Relaxed structures from a DFT study of interstitial N near the interface of amorphous Al2O3 on amorphous InGaZnO4

They can include metastable forms and reference structures, such as a clean host or a free molecule. Learned potentials proposed many of the starting structures, and made any amorphous part.

A periodic cell (Al52Ga20In20NO158Zn20, charge +1), relaxed in r2SCAN:
271
Lattice="11 0 0 0 11 0 0 0 25.6374" pbc="T T T"
O 7.574 9.484 0.228
O 0.281 9.917 0.244
Ga 8.303 3.755 0.326
In 2.574 3.952 0.519
Zn 6.975 0.26 0.718
Zn 3.56 0.546 0.71
O 5.704 7.183 0.672
In 9.414 9.096 1.05
Ga 5.694 5.298 1.089
O 8.972 5.332 1.103
In 3.579 7.515 1.1
O 5.848 3.232 1.185
In 10.952 6.146 1.193
O 1.393 7.726 1.158
O 3.84 5.386 1.342
O 9.098 2.661 1.608
O 3.342 9.824 1.626
O 0.416 0.97 1.748
O 3.095 2.206 1.671
Zn 0.001 2.895 1.657
Zn 1.464 9.659 1.848
O 0.941 4.476 2.193
O 5.823 0.298 2.376
O 8.773 10.631 2.431
O 9.641 7.559 2.534
Ga 5.782 2.132 2.586
O 6.393 5.559 2.872
Zn 8.441 5.839 2.952
Ga 10.348 0.314 3.076
O 4.293 7.702 3.104
Ga 2.84 2.031 3.464
Zn 8.853 2.9 3.501
O 0.386 9.748 3.494
In 4.249 9.888 3.525
O 1.03 6.715 3.722
O 7.155 2.127 3.826
O 4.59 2.705 3.911
Zn 4.975 4.717 3.969
Ga 1.329 4.876 3.99
Ga 10.727 8 3.968
In 7.351 10.935 4.107
O 2.905 0.385 4.229
O 9.384 4.569 4.241
Zn 2.855 7.124 4.262
In 6.027 7.336 4.296
O 1.619 3.016 4.364
O 10.101 1.488 4.47
O 6.005 9.402 4.491
O 3.2 5.2 4.586
O 7.938 6.914 4.956
O 2.923 8.84 5.115
Zn 1.565 10.196 5.052
O 8.764 10.068 5.415
Ga 5.739 2.464 5.497
O 6.174 4.276 5.536
Zn 0.146 2.959 5.662
O 10.669 8.172 5.768
O 6.596 0.925 5.928
O 0.868 4.921 5.931
In 8.293 5.016 5.927
O 5.051 6.83 6.127
In 9.754 0.551 6.426
In 2.815 4.103 6.422
In 8.671 8.255 6.548
O 4.176 2.404 6.612
Zn 0.305 6.571 6.72
O 0.792 10.77 6.745
In 3.859 8.31 6.91
Zn 2.778 0.947 7.05
O 9.769 2.626 7.032
O 1.544 2.537 7.17
O 9.419 6.324 7.317
O 4.121 10.419 7.275
Zn 5.69 5.402 7.355
O 1.729 7.714 7.604
In 6.341 10.841 7.63
O 7.03 8.829 7.707
O 7.479 4.455 7.771
Ga 0.785 9.313 7.907
O 8.441 0.435 8.093
O 4.012 4.556 8.123
In 8.104 2.575 8.474
O 6.101 1.923 8.638
Ga 4.416 2.698 8.567
O 10.104 9.059 8.668
In 0.269 3.042 8.756
Zn 8.627 5.562 8.963
O 4.188 8.33 8.999
O 3.324 1.168 9.098
Ga 3.879 10.224 9.202
O 5.956 6.09 9.264
O 1.947 9.777 9.357
In 6.324 8.157 9.549
O 9.48 3.845 9.615
Zn 2.226 7.649 9.57
O 10.958 1.199 9.676
O 5.71 10.433 9.71
In 9.394 10.901 9.893
O 1.667 3.897 10.032
Zn 1.676 0.54 10.114
Ga 4.558 5.268 10.138
O 8.342 7.086 10.156
O 0.473 6.903 10.343
Ga 9.995 7.933 10.267
O 4.523 3.388 10.389
Zn 6.139 1.257 10.517
O 8.111 1.493 10.552
O 3.154 6.427 10.722
Ga 2.891 3.024 11.198
O 9.946 9.489 11.323
In 1.226 5.348 11.55
In 9.202 2.887 11.594
Zn 7.221 6.074 11.623
O 2.255 1.397 11.721
O 6.016 8.388 11.657
O 3.547 9.391 11.777
O 5.309 5.793 11.898
Ga 4.341 7.484 11.88
O 5.409 1.055 12.251
O 8.098 4.498 12.299
Zn 5.338 10.136 12.325
O 10.983 3.43 12.36
O 2.763 4.226 12.57
O 10.196 0.804 12.812
O 9.134 7.616 12.846
Ga 0.931 1.498 12.958
N 7.957 7.398 13.023
Ga 10.63 9.882 13.048
O 0.78 8.363 13.325
Ga 2.524 9.135 13.283
Zn 4.324 4.894 13.414
O 0.475 5.645 13.51
O 3.481 7.4 13.49
Ga 5.976 1.948 13.698
O 7.866 2.229 13.846
O 1.372 10.738 13.81
O 5.831 3.756 13.9
Al 7.635 4.073 13.938
Al 0.105 4.034 14.114
O 6.298 10.112 14.173
O 1.006 2.538 14.393
Ga 7.051 8.468 14.414
Al 0.672 7.042 14.49
O 9.461 9.868 14.486
In 9.242 0.974 14.834
O 9.416 4.196 14.874
O 7.369 5.591 14.965
O 3.105 9.278 15.101
Al 3.677 7.513 15.328
O 5.314 1.43 15.389
O 4.123 5.665 15.351
O 10.15 7.167 15.448
O 5.678 7.583 15.415
Al 8.996 5.843 15.647
O 1.968 6.764 15.609
Al 1.848 10.415 15.599
Al 6.136 10.906 15.764
O 3.058 3.384 15.884
Al 5.801 5.737 15.921
Al 9.761 8.879 15.927
Al 1.399 2.527 16.12
O 0.666 4.294 16.055
Al 2.458 5.06 16.075
O 8.021 8.43 16.119
O 7.791 0.304 16.271
O 2.153 0.953 16.308
O 0.384 9.599 16.339
O 10.439 1.899 16.353
Al 4.59 2.743 16.431
Al 9.737 3.487 16.78
O 5.745 4.084 16.768
O 5.503 9.725 16.894
Al 6.515 8.172 17.051
O 8.907 5.099 17.227
O 8.032 2.801 17.285
O 3.879 7.65 17.312
O 6.605 6.343 17.487
Al 7.238 4.343 17.683
O 2.663 10.132 17.716
Al 7.88 1.139 17.828
O 4.261 1.888 17.932
O 2.488 5.219 17.85
Al 4.126 9.287 17.882
O 1.488 2.555 18.071
Al 0.911 9.555 18.081
Al 2.595 1 18.154
Al 2.701 6.864 18.385
O 10.29 3.465 18.549
O 1.325 7.92 18.561
O 10.153 9.068 18.618
O 6.468 0.525 18.68
Al 1.159 4.299 18.67
O 9.321 0.811 18.793
Al 10.883 1.776 18.8
O 6.832 8.491 18.775
O 0.836 0.185 18.862
O 0.095 5.709 18.915
Al 7.218 6.758 19.219
Al 9.447 5.014 19.297
Al 10.676 7.41 19.32
O 7.483 4.699 19.397
O 8.945 6.789 19.422
Al 5.083 1.487 19.496
O 4.556 9.306 19.649
Al 9.464 10.288 19.703
Al 6.378 9.954 19.831
O 3.306 0.848 19.903
O 3.446 6.724 19.979
O 1.893 4.223 20.36
O 5.94 6.362 20.389
O 0.466 1.895 20.523
O 5.962 2.777 20.474
O 7.978 10.214 20.564
Al 0.99 0.16 20.765
Al 6.14 4.595 20.831
Al 4.845 7.742 20.78
O 5.537 0.327 20.902
O 2.067 9.719 20.87
O 9.796 4.655 21.003
O 0.12 7.439 21.037
Al 3.756 10.437 20.984
Al 2.954 5.46 21.098
O 10.443 10.361 21.121
Al 1.329 2.995 21.525
O 6.211 8.76 21.475
O 4.377 4.554 21.666
Al 6.585 1.632 21.844
Al 1.666 8.15 21.81
Al 0.072 5.758 21.874
O 3.623 8.241 22.035
O 1.845 6.268 22.2
Al 7.586 9.607 22.178
O 8.252 2.323 22.271
O 7.183 4.842 22.329
Al 8.853 4.17 22.429
O 2.713 2.429 22.523
O 1.018 0.434 22.573
O 0.498 3.991 22.681
O 3.87 10.908 22.794
Al 10.608 10.227 22.91
O 6.973 0.091 23.036
Al 4.147 3.358 22.953
O 9.06 9.068 23.021
O 9.787 5.923 23.129
O 5.612 2.387 23.153
Al 2.482 0.836 23.344
O 0.764 8.836 23.299
O 5.022 6.424 23.616
Al 6.579 5.756 23.733
Al 4.149 7.898 23.664
Al 9.282 7.451 23.792
Al 5.346 10.817 23.787
Al 8.704 1.712 23.893
O 10.001 0.529 24.207
O 9.323 3.529 24.212
O 7.579 7.162 24.212
O 5.363 9.11 24.274
Al 0.105 3.947 24.362
O 4.063 3.474 24.714
O 2.832 8.045 24.791
O 2.158 0.537 25.004
Al 5.718 2.637 25.045
Al 1.048 8.387 25.038
O 6.703 4.605 25.113
O 7.507 1.951 25.203
O 0.998 5.165 25.241
Al 6.564 8.219 25.226
O 5.203 0.808 25.265
O 10.271 7.661 25.253
O 0.597 2.584 25.361
Al 0.449 0.752 25.52

A periodic cell (Al52Ga20In20NO158Zn20, charge +1), relaxed in r2SCAN:
271
Lattice="11 0 0 0 11 0 0 0 25.6374" pbc="T T T"
O 7.578 9.493 0.222
O 0.283 9.926 0.244
Ga 8.31 3.767 0.311
In 2.582 3.957 0.5
Zn 6.954 0.265 0.68
Zn 3.553 0.547 0.671
O 5.711 7.199 0.668
In 9.415 9.099 1.047
Ga 5.7 5.311 1.084
O 8.977 5.343 1.097
In 3.583 7.52 1.084
O 1.397 7.729 1.143
O 5.853 3.236 1.183
In 10.958 6.152 1.166
O 3.846 5.393 1.332
O 3.098 2.205 1.647
O 9.099 2.673 1.601
Zn 0.003 2.904 1.637
O 3.353 9.825 1.605
O 0.423 0.981 1.739
Zn 1.474 9.656 1.838
O 0.947 4.484 2.184
O 5.839 0.296 2.363
O 9.65 7.559 2.536
O 8.799 10.617 2.452
Ga 5.805 2.13 2.583
O 6.398 5.561 2.876
Zn 8.453 5.836 2.948
Ga 10.373 0.315 3.075
O 4.299 7.701 3.101
Ga 2.849 2.025 3.439
Zn 8.861 2.893 3.495
O 0.41 9.745 3.496
In 4.28 9.886 3.496
O 1.043 6.718 3.732
O 7.169 2.11 3.835
O 4.598 2.695 3.905
Zn 4.988 4.704 3.971
Ga 1.353 4.875 3.977
Ga 10.737 8.003 3.97
In 7.369 10.925 4.11
O 2.93 0.374 4.193
O 9.37 4.564 4.245
Zn 2.861 7.134 4.261
In 6.027 7.323 4.311
O 1.645 3.014 4.362
O 10.12 1.486 4.474
O 6.026 9.387 4.474
O 3.218 5.206 4.599
O 7.934 6.908 4.99
Zn 1.607 10.197 5.035
O 2.959 8.836 5.139
O 8.766 10.068 5.447
Ga 5.717 2.438 5.503
O 6.17 4.246 5.55
Zn 0.145 2.961 5.654
O 10.671 8.164 5.776
O 6.545 0.886 5.924
O 0.872 4.906 5.913
In 8.277 4.996 5.934
O 5.089 6.819 6.177
In 9.771 0.558 6.438
In 2.813 4.084 6.42
O 4.159 2.385 6.641
In 8.671 8.251 6.575
Zn 0.302 6.546 6.698
O 0.823 10.761 6.728
In 3.86 8.276 6.943
O 9.74 2.64 7.02
Zn 2.749 0.922 7.095
O 1.529 2.535 7.179
O 9.428 6.298 7.324
O 4.135 10.376 7.329
Zn 5.698 5.383 7.394
O 1.734 7.677 7.598
In 6.324 10.811 7.643
O 7.455 4.458 7.799
O 7.032 8.814 7.767
Ga 0.777 9.281 7.859
O 8.409 0.431 8.073
O 4.013 4.557 8.137
In 8.08 2.559 8.483
Ga 4.391 2.666 8.597
O 10.09 9.025 8.613
O 6.074 1.872 8.668
In 0.243 3.026 8.768
Zn 8.685 5.519 8.962
O 3.31 1.115 9.114
O 4.198 8.277 9.053
Ga 3.86 10.17 9.247
O 1.921 9.721 9.341
O 5.947 6.047 9.41
O 10.943 1.114 9.526
O 9.447 3.801 9.636
Zn 2.134 7.617 9.58
In 6.307 8.143 9.615
O 5.702 10.35 9.819
In 9.362 10.875 9.863
O 1.638 3.888 10.034
Zn 1.628 0.489 10.1
Ga 4.43 5.246 10.124
O 8.269 7.069 10.13
Ga 9.936 7.909 10.21
O 0.387 6.854 10.334
O 4.447 3.379 10.396
Zn 6.145 1.221 10.547
O 8.099 1.457 10.547
O 3.061 6.404 10.723
Ga 2.821 2.996 11.231
O 9.749 9.424 11.276
Zn 7.096 5.824 11.405
In 1.098 5.29 11.59
O 2.177 1.362 11.69
In 9.15 2.809 11.677
O 3.457 9.348 11.755
O 5.219 5.787 11.928
Ga 4.211 7.446 11.909
O 5.947 8.355 11.983
O 5.262 1.204 12.218
O 10.917 3.5 12.327
O 8.064 4.479 12.291
Zn 5.055 10.301 12.345
O 2.712 4.2 12.597
O 8.735 7.128 12.633
O 10.244 0.632 12.829
Ga 1.001 1.247 13.07
Ga 10.202 9.678 13.129
N 8.539 8.159 13.228
Ga 2.421 9.137 13.319
Zn 4.295 4.821 13.432
O 0.63 8.424 13.38
O 3.304 7.377 13.477
O 0.411 5.647 13.566
Ga 5.985 2.017 13.662
O 7.864 2.159 13.666
Ga 6.62 8.434 13.802
O 1.688 10.77 13.926
O 5.908 3.83 13.977
Al 7.758 4.099 13.998
Al 0.043 3.992 14.102
O 6.219 10.204 14.054
O 0.89 2.445 14.39
Al 0.615 7.053 14.55
O 9.579 10.053 14.831
In 9.312 1.137 14.899
O 9.398 3.776 14.858
O 7.502 5.651 14.967
O 3.239 9.245 15.108
O 5.734 7.604 15.249
O 5.304 1.472 15.337
O 4.142 5.694 15.32
Al 3.658 7.5 15.313
O 1.964 6.775 15.626
O 10.216 7.265 15.592
Al 2.062 10.434 15.676
Al 6.15 10.945 15.665
O 3.067 3.422 15.808
Al 5.852 5.707 15.795
O 0.659 4.284 16.011
Al 1.418 2.532 16.106
Al 2.438 5.076 16.055
Al 8.664 6.513 16.062
O 7.757 0.394 16.229
Al 9.909 8.983 16.213
O 2.275 1.018 16.326
Al 4.6 2.782 16.392
O 8.206 8.256 16.365
O 0.616 9.604 16.367
O 10.544 1.905 16.553
Al 9.809 3.6 16.698
O 5.773 4.113 16.728
O 5.554 9.748 16.801
Al 6.544 8.227 16.945
O 8.932 5.163 17.189
O 8.082 2.835 17.284
O 3.943 7.659 17.294
O 6.669 6.386 17.358
Al 7.275 4.352 17.633
O 2.795 10.195 17.709
Al 7.871 1.176 17.802
O 2.494 5.24 17.828
O 4.322 1.978 17.927
Al 4.227 9.296 17.863
O 1.557 2.615 18.06
Al 1.066 9.603 18.079
Al 2.665 1.089 18.152
Al 2.743 6.881 18.363
O 10.176 9.108 18.435
O 10.334 3.546 18.513
Al 10.884 1.804 18.619
O 1.395 7.973 18.603
O 6.473 0.535 18.667
O 9.318 0.817 18.748
Al 1.163 4.325 18.666
O 6.741 8.5 18.722
O 0.884 0.22 18.815
O 0.126 5.773 18.89
Al 9.466 5.071 19.228
Al 7.211 6.792 19.162
O 7.477 4.772 19.341
O 8.953 6.864 19.327
Al 10.707 7.457 19.269
Al 5.127 1.536 19.482
O 4.561 9.349 19.65
Al 9.483 10.295 19.62
Al 6.384 9.976 19.809
O 3.355 0.918 19.889
O 3.473 6.736 19.962
O 0.451 1.931 20.432
O 1.888 4.258 20.356
O 5.958 6.402 20.367
O 6.005 2.82 20.46
O 8.008 10.165 20.503
Al 0.977 0.215 20.704
Al 6.159 4.639 20.808
Al 4.852 7.774 20.764
O 2.082 9.783 20.846
O 5.574 0.368 20.895
O 9.776 4.734 20.951
O 0.109 7.504 21
O 10.462 10.349 21.047
Al 3.77 10.498 20.952
Al 2.957 5.485 21.086
Al 1.296 3.006 21.48
O 6.208 8.793 21.473
O 4.386 4.581 21.653
Al 6.608 1.673 21.828
Al 0.058 5.807 21.821
Al 1.672 8.195 21.775
O 3.614 8.252 22.018
Al 7.603 9.628 22.141
O 1.823 6.3 22.165
O 8.275 2.355 22.256
O 7.198 4.868 22.314
Al 8.883 4.208 22.402
O 0.992 0.489 22.519
O 2.693 2.466 22.504
O 0.436 3.987 22.639
O 3.87 10.945 22.765
Al 4.146 3.373 22.928
Al 10.613 10.25 22.856
O 7.001 0.114 23.014
O 9.074 9.09 22.99
O 5.616 2.405 23.136
O 9.793 5.955 23.1
Al 2.465 0.86 23.303
O 0.779 8.879 23.276
O 5.033 6.454 23.615
Al 4.15 7.923 23.646
Al 6.587 5.772 23.721
Al 5.357 10.844 23.746
Al 9.284 7.477 23.771
Al 8.711 1.732 23.877
O 10.007 0.541 24.185
O 9.322 3.555 24.213
O 7.587 7.181 24.202
Al 0.11 3.949 24.336
O 5.363 9.138 24.259
O 4.067 3.486 24.694
O 2.834 8.06 24.777
O 2.149 0.538 24.964
Al 5.721 2.656 25.03
Al 1.052 8.41 25.015
O 6.702 4.62 25.107
O 5.206 0.821 25.239
O 7.51 1.966 25.186
O 1.006 5.163 25.219
O 10.278 7.677 25.232
Al 6.561 8.235 25.208
O 0.599 2.589 25.346
Al 0.446 0.756 25.501

A periodic cell (Al52Ga20In20NO158Zn20, charge +1), relaxed in r2SCAN:
271
Lattice="11 0 0 0 11 0 0 0 25.6374" pbc="T T T"
O 7.564 9.483 0.228
O 0.275 9.922 0.248
Ga 8.299 3.758 0.308
In 2.572 3.947 0.504
Zn 6.935 0.257 0.665
Zn 3.542 0.54 0.673
O 5.704 7.193 0.677
In 9.405 9.091 1.044
Ga 5.69 5.303 1.08
O 8.969 5.332 1.099
In 3.574 7.51 1.081
O 1.387 7.722 1.147
O 5.843 3.229 1.179
In 10.948 6.144 1.165
O 3.836 5.384 1.333
O 9.087 2.662 1.599
Zn 10.991 2.901 1.639
O 3.346 9.822 1.613
O 0.419 0.978 1.745
O 3.097 2.195 1.657
Zn 1.467 9.647 1.838
O 0.939 4.476 2.191
O 5.839 0.287 2.364
O 9.652 7.552 2.535
O 8.805 10.603 2.46
Ga 5.798 2.121 2.576
O 6.39 5.548 2.875
Zn 8.45 5.824 2.949
Ga 10.377 0.304 3.082
O 4.288 7.694 3.1
Ga 2.85 2.008 3.449
Zn 8.861 2.877 3.494
O 0.418 9.738 3.507
In 4.272 9.875 3.502
O 1.042 6.704 3.75
O 7.161 2.106 3.834
O 4.6 2.681 3.91
Zn 4.987 4.689 3.973
Ga 1.346 4.859 3.986
Ga 10.739 7.996 3.967
In 7.369 10.911 4.1
O 2.929 0.364 4.224
O 9.381 4.547 4.24
Zn 2.861 7.12 4.267
In 6.022 7.31 4.297
O 1.646 3 4.368
O 10.117 1.47 4.486
O 6.024 9.375 4.472
O 3.219 5.191 4.604
O 7.935 6.886 4.966
Zn 1.602 10.175 5.06
O 2.961 8.819 5.153
O 8.761 10.049 5.442
Ga 5.749 2.424 5.491
O 6.184 4.237 5.551
Zn 0.164 2.927 5.668
O 10.673 8.159 5.776
O 6.586 0.878 5.929
O 0.879 4.886 5.93
In 8.292 4.981 5.926
O 5.103 6.806 6.174
In 9.769 0.526 6.445
In 2.825 4.066 6.423
In 8.665 8.223 6.542
O 4.189 2.374 6.635
Zn 0.32 6.543 6.691
O 0.813 10.737 6.754
In 3.875 8.26 6.949
O 9.779 2.602 7.049
Zn 2.792 0.902 7.089
O 1.56 2.502 7.185
O 9.44 6.294 7.302
O 4.163 10.361 7.333
Zn 5.729 5.364 7.378
O 1.734 7.673 7.616
In 6.363 10.796 7.644
O 7.496 4.439 7.798
O 7.051 8.793 7.751
Ga 0.779 9.275 7.907
O 8.45 0.4 8.111
O 4.041 4.547 8.133
In 8.117 2.542 8.499
Ga 4.433 2.651 8.575
O 6.111 1.851 8.651
O 10.12 9.03 8.722
In 0.272 2.989 8.782
Zn 8.743 5.518 8.95
O 3.354 1.104 9.12
O 4.236 8.255 9.053
Ga 3.897 10.147 9.251
O 5.992 6.027 9.395
O 1.96 9.71 9.355
O 10.977 1.11 9.627
Zn 2.141 7.602 9.588
In 6.357 8.126 9.607
O 9.483 3.796 9.654
O 5.739 10.331 9.814
In 9.395 10.855 9.928
O 1.689 3.857 10.02
Zn 1.687 0.478 10.113
Ga 4.464 5.232 10.101
O 8.309 7.054 10.141
Ga 9.961 7.913 10.324
O 4.523 3.363 10.374
O 0.405 6.833 10.366
Zn 6.163 1.218 10.534
O 8.113 1.456 10.554
O 3.091 6.386 10.708
Ga 2.904 2.975 11.201
Zn 7.124 5.783 11.322
O 9.835 9.432 11.408
In 1.152 5.256 11.577
O 2.248 1.355 11.708
In 9.156 2.804 11.704
O 3.48 9.341 11.721
O 5.257 5.774 11.902
Ga 4.256 7.426 11.873
O 5.985 8.349 11.95
O 5.267 1.14 12.193
O 10.98 3.419 12.325
O 8.072 4.493 12.312
Zn 5.139 10.24 12.285
O 2.762 4.183 12.558
O 10.192 0.798 12.798
O 8.892 7.139 12.862
Ga 0.937 1.469 12.954
Ga 10.587 9.885 13.117
O 0.716 8.34 13.316
Ga 2.459 9.107 13.272
Zn 4.315 4.83 13.431
O 0.459 5.61 13.54
O 3.418 7.4 13.477
Ga 5.943 1.945 13.657
O 7.827 2.134 13.694
Ga 6.566 8.344 13.816
O 1.378 10.723 13.792
O 5.849 3.743 13.909
N 8.294 7.354 13.889
Al 7.682 4.04 13.998
Al 0.042 3.999 14.12
O 6.209 10.127 14.068
O 0.954 2.495 14.393
Al 0.635 7.021 14.518
O 9.495 9.915 14.602
O 9.376 3.842 14.803
In 9.263 1.064 14.875
O 7.336 5.515 15.025
O 3.123 9.292 15.061
O 4.098 5.668 15.313
Al 3.65 7.518 15.322
O 5.661 7.593 15.318
O 5.3 1.423 15.352
O 1.974 6.775 15.596
O 10.3 7.255 15.619
Al 1.902 10.45 15.593
Al 6.142 10.892 15.674
O 3.044 3.403 15.838
Al 8.681 6.504 15.818
Al 5.753 5.711 15.899
O 0.632 4.295 16.012
Al 2.427 5.069 16.048
Al 1.392 2.535 16.114
Al 9.839 8.946 16.071
O 7.774 0.314 16.235
O 2.21 0.991 16.284
Al 4.574 2.747 16.4
O 8.194 8.209 16.371
O 0.467 9.686 16.354
O 10.485 1.91 16.473
Al 9.759 3.619 16.657
O 5.712 4.087 16.769
O 5.523 9.728 16.822
Al 6.534 8.205 16.975
O 8.886 5.206 17.1
O 8.043 2.837 17.221
O 3.874 7.673 17.277
O 6.553 6.377 17.428
Al 7.263 4.38 17.594
O 2.72 10.178 17.712
Al 7.856 1.184 17.785
O 2.461 5.242 17.819
O 4.265 1.919 17.915
Al 4.166 9.303 17.859
O 1.507 2.601 18.044
Al 2.608 1.046 18.143
Al 0.973 9.605 18.075
Al 2.692 6.886 18.354
O 10.286 3.551 18.477
O 10.162 9.119 18.538
Al 10.848 1.818 18.646
O 1.34 7.966 18.562
O 6.455 0.549 18.652
Al 1.132 4.328 18.655
O 6.751 8.508 18.74
O 0.846 0.233 18.817
O 9.29 0.841 18.754
O 0.1 5.765 18.916
Al 9.436 5.068 19.237
Al 7.193 6.786 19.167
O 7.475 4.748 19.323
Al 10.666 7.462 19.28
O 8.927 6.846 19.362
Al 5.088 1.525 19.474
O 4.538 9.345 19.639
Al 9.454 10.322 19.65
Al 6.364 9.98 19.802
O 3.305 0.905 19.896
O 3.447 6.741 19.945
O 1.879 4.248 20.34
O 0.426 1.942 20.439
O 5.94 6.391 20.37
O 5.972 2.811 20.455
O 7.974 10.204 20.52
Al 0.961 0.221 20.71
Al 6.144 4.627 20.795
Al 4.835 7.77 20.751
O 2.05 9.771 20.848
O 5.54 0.362 20.883
O 9.765 4.707 20.955
O 0.089 7.499 21.011
Al 3.74 10.485 20.95
Al 2.941 5.482 21.069
O 10.431 10.388 21.074
Al 1.291 3.009 21.479
O 6.188 8.789 21.47
O 4.369 4.584 21.649
Al 6.583 1.664 21.821
Al 0.043 5.798 21.816
Al 1.649 8.187 21.775
O 3.6 8.245 22.013
Al 7.581 9.625 22.143
O 1.811 6.293 22.156
O 8.253 2.345 22.255
O 7.18 4.858 22.308
Al 8.862 4.196 22.399
O 0.986 0.494 22.526
O 2.686 2.465 22.503
O 0.441 3.99 22.643
O 3.852 10.934 22.766
Al 4.133 3.379 22.925
Al 10.599 10.255 22.865
O 6.972 0.109 23.014
O 9.053 9.089 22.994
O 5.601 2.405 23.133
O 9.777 5.947 23.099
Al 2.457 0.863 23.306
O 0.763 8.879 23.28
O 5.018 6.445 23.63
Al 4.134 7.914 23.641
Al 6.574 5.765 23.715
Al 5.335 10.831 23.746
Al 9.272 7.472 23.765
Al 8.697 1.726 23.874
O 9.994 0.538 24.194
O 9.312 3.545 24.21
O 7.574 7.172 24.201
Al 0.1 3.946 24.334
O 5.347 9.128 24.262
O 4.054 3.482 24.696
O 2.821 8.054 24.778
O 2.14 0.538 24.968
Al 5.708 2.65 25.024
Al 1.039 8.405 25.015
O 6.693 4.614 25.105
O 5.191 0.814 25.237
O 7.496 1.958 25.184
O 0.996 5.157 25.223
O 10.266 7.671 25.231
Al 6.547 8.224 25.208
O 0.589 2.587 25.35
Al 0.437 0.753 25.505
